According to r2SCAN+D3(BJ), InVHfC [#164] (lattice parameters set to TiVInC values) has a DOS near E_F (about ±0.2 eV) of 0.545 states/eV per atom.
At the rVV10 level, Y3B2 [R-3m] (on the lattice of Y3C2) shows a DOS near E_F (about ±0.2 eV) of 1.217 states/eV per atom.
According to MS-PBEl, GaPt4Ba [#216] has a DOS near E_F (about ±0.2 eV) of 0.284 states/eV per atom.
At the PBEsol level, PbBe2S3 [#164] shows a DOS near E_F (about ±0.2 eV) of 0.125 states/eV per atom, a polycrystalline shear modulus in the Voigt-Reuss-Hill approximation of 39.65 GPa, an E_VRH of 103.7 GPa, a c11 of 131.1 GPa, a c12 of 67.32 GPa and a c13 of 55.28 GPa.
At the HSE06 level, Zr3HfC [#221] (lattice parameters set to HfZr3O values) shows a DOS near E_F (about ±0.2 eV) of 0.917 states/eV per atom.
According to rSCAN, YLaCd4 [#216] (lattice parameters set to Mg4LaY values) has a DOS near E_F (about ±0.2 eV) of 0.846 states/eV per atom.
According to r²SCAN, InTi3 [#139] (-1% [001] uniaxial strain) has a DOS near E_F (about ±0.2 eV) of 0.804 states/eV per atom, a mean Fermi velocity ⟨v_F⟩ of 2.665 10⁵ m/s, a strain energy E_s of 0.595 meV atom⁻¹ and an applied uniaxial stress (σ > 0 for tension) of -1.214 GPa.
At the rev-vdW-DF2 level, As5P3 [#156] (+1% [11-20] uniaxial strain) shows a DOS near E_F (about ±0.2 eV) of 0.151 states/eV per atom.
According to HSE06, PdMgSrGe2 [#119] (+1.5% [100]/[001] shear strain) has a DOS near E_F (about ±0.2 eV) of 0.272 states/eV per atom, a strain energy E_s of 0.805 meV atom⁻¹ and a shear component of the stress tensor of 0.806 GPa.
According to WC, LaCuPb [P63mc] (on the lattice of LaAgPb) has a DOS near E_F (about ±0.2 eV) of 0.185 states/eV per atom.
At the PBEsol level, PdSr3Ba2 [#71] ((001) in-plane biaxial strain of -1.6%) shows a DOS near E_F (about ±0.2 eV) of 0.951 states/eV per atom, a strain energy E_s of 2.493 meV atom⁻¹ and a ⟨σ_∥⟩ (tension positive) of -0.550 GPa.
According to r2SCAN-L, VB [Cmcm] (on the lattice of TiB) has a DOS near E_F (about ±0.2 eV) of 0.393 states/eV per atom and a mean Fermi velocity ⟨v_F⟩ of 3.236 10⁵ m/s.